DFT results

Formula; Symmetry; System; Functional; Remark; Result
Nb2ReRuAu2; Pmma; (001) surface; r2SCAN; on (001), next to Au; "r²SCAN barrier height Eb for dissociative chemisorption of gaseous O2 1.69 eV; transition-state energy ETS for dissociative adsorption of O2 (r²SCAN) 1.69 eV; DFT-r2SCAN energy of side-by-side O2 dissociation products 1.29 eV"
Zr9Sn3C8; R-3m; (0001) surface; r2SCAN; on (0001), with the saddle 0.95 eV below the gas; r²SCAN barrier height Eb for dissociative chemisorption of gaseous O2 0.00 eV